First-principles data

Pd2In3 (P-3m1), +1.2% biaxial strain in the (0001) plane / DFT-r2SCAN / out-of-plane strain normal to (0001) -0.796 %
TiMn₂Cd (P4/mmm) / rSCAN (remark: doubtful) / net magnetic moment μ 1.01 μ_B/atom